Within r²SCAN+rVV10 with HSE06 band edges, a Bi-on-Al antisite in Al2BiSb in I-42d (remark: further charges may be stable) is found to have a zero-phonon line for electron capture in charge state +1 of 0.75 eV, an E_rel (e⁻ capture at q = +1) of 0.09 eV, a free-to-bound emission peak (radiative electron capture, initial q = +1) of 0.67 eV and a PL FWHM (300 K, electron capture, initial charge +1) of 0.16 eV.
Within r²SCAN+rVV10 with HSE06 band edges, a H interstitial defect in SrCa2Se3 in P-3m1 is found to have a (+/−) defect level above the top of the valence band of 1.56 eV and a (+/−) defect level below the bottom of the conduction band of 1.41 eV.
Within r²SCAN+U, the (010) surface plane of kagome-staircase Ni3V2O8 (top layer half a plane of NiO2, then NiVO2, from the bulk band edges) is found to have an EA of 3.8 eV.
Within DD-RSH-CAM, a Mo-on-Sm antisite in RbSmMo2O8 in Pbcn (remark: 4f levels left out) is found to have a (0/−) defect level above the top of the valence band of 6.46 eV and a (0/−) defect level below the bottom of the conduction band of 0.64 eV.
C on O's site next to interstitial F in monoclinic ZrO2 in P21/c was studied in DFT (r2SCAN) (remark: C_O–F_i(0) can rearrange into a lower defect; the host may rearrange around C_O–F_i(0); C_O–F_i can rearrange into a lower defect), where its metastable (+/0) defect level above the top of the valence band equals 1.89 eV.
A Li self-interstitial in Li5TlO4 in P42/nmc was studied in r²SCAN with HSE06 band edges (remark: further charges may be stable), where its number of unpaired electrons per defect of charge +1 equals 0.00 and its number of unpaired electrons per defect of charge 0 equals 1.
The (101) surface plane of CrCoSi in Pnma (top layer CrSi, then Cr, from the bulk band edges) was studied in DFT (r2SCAN), where its ionization energy equals 4.4 eV.
S on Mo's site in Mo2SeS3 in P3m1 (site 1a at 0 0 0) was studied in hybrid DFT (HSE06) (remark: further charges may be stable), where its (0/−) defect level above the top of the valence band equals 0.73 eV and its (0/−) defect level below the bottom of the conduction band equals 0.44 eV.
A Cu vacancy in Cu2MgSiS4 in Pmn21 (defect formation energy minimized over growth conditions) was studied in r²SCAN with HSE06 band edges, where its formation energy with the Fermi level at midgap equals 0.03 eV.
Substitutional C on the As site in CaCuAs in P63/mmc (defect formation energy minimized over growth conditions) was studied in r²SCAN with HSE06 band edges, where its formation energy with the Fermi level at midgap equals 2.03 eV.
Within DFT (r2SCAN), LuCu2O4 in C2/c is found to have a shortest Cu–O bond length of 1.83 angstrom and a shortest Lu–O bond length of 2.31 angstrom.
Al on Si's site in Ga2Si2O7 in P21/c was studied in hybrid DFT (HSE06), where its (0/−) defect level above the top of the valence band equals 1.48 eV and its (0/−) defect level below the bottom of the conduction band equals 4.35 eV.